DFT results

* BaMnS3 (C2/c): r2SCAN meta-GGA calculated band gap 0.48 eV
* intermetallic Ag4Zn2Sn (I4/mmm, tetragonal): r2SCAN meta-GGA principal EFG component V_zz at the Sn site 2.91 ×10²¹ V/m², EFG asymmetry parameter η at the Sn site 0.00
* Sr3CuSb2O9 (C2/m, monoclinic), 121Sb nuclear gamma resonance (NGR) spectrum: r2SCAN meta-GGA Sb isomer shift relative to InSb 8.01 mm/s, Sb Mössbauer quadrupole coupling constant e²qQ -2.35 mm/s, principal EFG component V_zz at the Sb site 5.35 ×10²¹ V/m², EFG asymmetry parameter η at the Sb site 0.69
* Ca5Au2N4 (P4/ncc): r2SCAN meta-GGA B/G ratio 2.08, longitudinal sound velocity v_L 4.76 km s⁻¹, transverse speed of sound 2.58 km s⁻¹, average sound speed v_avg 2.88 km s⁻¹, T_D 322 K, minimum lattice contribution to the thermal conductivity 0.78 W/m-K
* Mn4AuSiC2 (P-6m2, hexagonal): r2SCAN meta-GGA V/N 11.4 Å³ per atom
* Rb2PdI4 (P4/mmm): r²SCAN+rVV10 shifted to the HSE06 gap ordinary refractive index at 589 nm 2.24, index of refraction along c at a wavelength of 589 nm 1.76
* MgCoZn11 (C2/m): r2SCAN meta-GGA magnitude of C_Q(Co) 14.2 MHz, highest Co NQR frequency 2.84 MHz
* strontium calcium mercury arsenide (SrCaHgAs2) (Cmc21, orthorhombic): r²SCAN+rVV10 magnitude of C_Q(Ca) 1.13 MHz, highest Ca NQR frequency 0.242 MHz